Q: What does transition-state theory on r2SCAN+rVV10 give for the reaction Si3H8(g) → Si2H5* + SiH3* (dissociative adsorption; Si2H5 goes to the Ge atom and SiH3 to the Si atom) at the two atoms of one dimer (bare Si and bare Ge) on otherwise H-passivated Si(001)-2×1 surface (cell cross-section 2.36 nm² parallel to the surface) (remark: this method missed its lab check on barriers)?
A: The common logarithm of the rate constant in s⁻¹ for the adsorbed reactant to cross the barrier at 800 °C is 10.5 and the common logarithm of the rate constant in s⁻¹ for the adsorbed reactant to cross the barrier at 1000 °C is 10.8.